Task: estimate the rev-vdW-DF2 result for the reaction Cu(P(CH3)3)* → Cu* + P(CH3)3* on Al-terminated θ-CuAl2(001) precovered with 10.9 Al per nm² (surface cell area 1.46 nm²).
Answer: d(Cu–P) at the transition state for the bond being cleaved 2.78 Å, abs(ν_imag) at the TS, rigid slab 89 cm-1, q_Bader(ads) at the TS -1.43 e and ZPE(TS) − ZPE(reactant state) -0.03 eV